* a-InGaZnO4, O atom (neighbours Zn at 1.95 Å (which has 5 O), In at 2.07 Å (5 O), In at 2.08 Å (6 O)), defect-free, quenched sample 7, 1 eV broadening, energy scale calibrated to ZnO's measured peak: r²SCAN with half a core hole (remark: such values missed their lab check; a learned potential made the glass) onset of the O K-edge absorption (where the cross-section reaches 0.25 Mb) 530.96 eV, centroid of the O K-edge absorption (over 528 to 548 eV) 538.48 eV, peak energy of the O K-edge absorption (1st of 5 peaks) 533.3 eV, peak energy of the O K-edge absorption (2nd of 5 peaks) 534.7 eV, peak energy of the O K-edge absorption (3rd of 5 peaks) 538.4 eV, peak energy of the O K-edge absorption (4th of 5 peaks) 540.6 eV